{"formula": "CoSb2O6", "sg": "P42/mnm", "xc": "r2SCAN+U, with HSE06's ε∞", "highest vibration at Γ, with the longitudinal shift [cm⁻¹]": 793, "static birefringence": 0.331}
{"formula": "ZnNiFe4O8", "sg": "F-43m", "xc": "r2SCAN+U, with HSE06's ε∞", "highest vibration at Γ, with the longitudinal shift [cm⁻¹]": 664, "largest principal refractive index": 2.22}
{"formula": "delafossite CuFeO2", "sg": "R-3m", "xc": "r2SCAN+U, with PBEsol+U's ε∞", "highest vibration at Γ, with the longitudinal shift [cm⁻¹]": 684, "static birefringence": 1.043}
{"formula": "alpha-MnMoO4", "sg": "C2/m", "xc": "r2SCAN+U+rVV10, with HSE06's ε∞", "highest vibration at Γ, with the longitudinal shift [cm⁻¹]": 995, "static birefringence": 0.097}
{"formula": "Sr3FeSi2O8", "sg": "Pmc21", "xc": "r2SCAN+U, with HSE06's ε∞", "highest vibration at Γ, with the longitudinal shift [cm⁻¹]": 987}
{"formula": "CuMg2V2O8", "sg": "P21/c", "xc": "r2SCAN+U, with HSE06's ε∞", "highest vibration at Γ, with the longitudinal shift [cm⁻¹]": 982, "largest principal refractive index": 2.00}
{"formula": "NiTa2O6", "sg": "P42/mnm", "xc": "r2SCAN+U, with HSE06's ε∞", "highest vibration at Γ, with the longitudinal shift [cm⁻¹]": 886}
{"formula": "LuMoO4", "sg": "C2/c", "xc": "r2SCAN+U, with HSE06's ε∞", "highest vibration at Γ, with the longitudinal shift [cm⁻¹]": 845}
{"formula": "V2O3", "sg": "C2/c", "xc": "r2SCAN+U, with HSE06's ε∞", "highest vibration at Γ, with the longitudinal shift [cm⁻¹]": 767, "largest principal refractive index": 2.45}
{"formula": "CrP3O9", "sg": "Cc", "xc": "r2SCAN+U, with HSE06's ε∞", "highest vibration at Γ, with the longitudinal shift [cm⁻¹]": 1336}
{"formula": "triclinic BiNiO3", "xc": "r2SCAN+U, with HSE06's ε∞", "highest vibration at Γ, with the longitudinal shift [cm⁻¹]": 589, "largest principal refractive index": 2.65}
{"formula": "Fe8O9", "sg": "P-1", "xc": "r2SCAN+U, with PBEsol+U's ε∞", "highest vibration at Γ, with the longitudinal shift [cm⁻¹]": 565, "largest principal refractive index": 2.65}
{"formula": "SrV4O9", "sg": "P4/n", "xc": "r2SCAN, with HSE06's ε∞", "highest vibration at Γ, with the longitudinal shift [cm⁻¹]": 1083, "largest principal refractive index": 1.88}
{"formula": "PbNi2V2O8", "sg": "I41cd", "xc": "r2SCAN, with HSE06's ε∞", "highest vibration at Γ, with the longitudinal shift [cm⁻¹]": 895}
{"formula": "GdAlO3 perovskite", "sg": "Pnma", "xc": "r2SCAN, with HSE06's ε∞", "highest vibration at Γ, with the longitudinal shift [cm⁻¹]": 753, "largest principal refractive index": 2.00}
{"formula": "Mn2TiO4", "sg": "Imma", "xc": "r2SCAN+U, with HSE06's ε∞", "highest vibration at Γ, with the longitudinal shift [cm⁻¹]": 732, "largest principal refractive index": 2.25}
{"formula": "triclinic NiV2O6", "xc": "r2SCAN+U, with HSE06's ε∞", "highest vibration at Γ, with the longitudinal shift [cm⁻¹]": 1038, "static birefringence": 1.07}
{"formula": "MgV2O5", "sg": "Cmcm", "xc": "r2SCAN+U, with HSE06's ε∞", "highest vibration at Γ, with the longitudinal shift [cm⁻¹]": 1091, "largest principal refractive index": 1.87}
{"formula": "sarcopside Fe3(PO4)2", "xc": "r2SCAN+U, with HSE06's ε∞", "highest vibration at Γ, with the longitudinal shift [cm⁻¹]": 1148, "polar coupling factor 1/ε∞ − 1/ε0": 0.194}
{"formula": "Mn2InMo3Se8", "sg": "R-3m", "xc": "r2SCAN, with HSE06's ε∞", "highest vibration at Γ, with the longitudinal shift [cm⁻¹]": 253, "largest principal refractive index": 2.90}
{"formula": "monoclinic Gd2Mo3O12", "xc": "r2SCAN+U, with HSE06's ε∞", "highest vibration at Γ, with the longitudinal shift [cm⁻¹]": 966}
{"formula": "ZnMn2O4", "sg": "I41/amd", "xc": "r2SCAN+U, with HSE06's ε∞", "highest vibration at Γ, with the longitudinal shift [cm⁻¹]": 727}
{"formula": "Gd2O2Te", "sg": "I4/mmm", "xc": "r2SCAN, with HSE06's ε∞", "highest vibration at Γ, with the longitudinal shift [cm⁻¹]": 549, "static birefringence": 1.37}
{"formula": "Rb2VO3", "sg": "Cmcm", "xc": "r2SCAN+U, with HSE06's ε∞", "highest vibration at Γ, with the longitudinal shift [cm⁻¹]": 871, "largest principal refractive index": 1.89}